Simulation summary

DFT (LDA) run on monoclinic TiSnSe4 [No. 12], -1.2% equibiaxial strain in (100) finished: volume = 22 Å³ per atom
DFT-HSE06 run on Ti2PtRe [P4/mmm] finished: density of states within about 0.2 eV of the Fermi level = 0.429 states/eV per atom, mean Fermi velocity = 4.641 10⁵ m/s
DFT-r2SCAN run on rhombohedral Ba3SrO3 [No. 160] finished: volume = 30 Å³ per atom
DFT-r2SCAN run on tetragonal Cu8Ag [No. 139] finished: theoretical band gap = 0.0 eV